DFT results

| Crystal | Symmetry | Functional | Remark | Result |
|---|---|---|---|---|
| Tl₄Tb₃ErS₈ | R3̄m | HSE06 | 4f levels left out | calculated band gap with spin-orbit coupling 1.90 eV |
| Ba6AuIn | R-3 | r2SCAN | - | electrons per atom (filled shells, In 5p) 3.3; band centre from the valence band top (filled shells, In 5p) -0.93 eV |
| Hf₂Fe₃Ir | P6₃/mmc | r2SCAN | - | states at Fermi level with spin-orbit coupling 0.58 per eV per atom; cohesive energy with spin-orbit coupling 5.83 eV/atom |
| Mo₂Fe₅SiB₂ | P4/mbm | r2SCAN | - | field gradient Vzz (Mo) 7.99 ×10²¹ V/m²; field gradient's asymmetry (Mo) 0.75; quadrupole coupling size (Mo) 4.25 MHz; highest NQR line (Mo) 1.17 MHz; field gradient Vzz (Si) 1.63 ×10²¹ V/m²; field gradient's asymmetry (Si) 0.00 |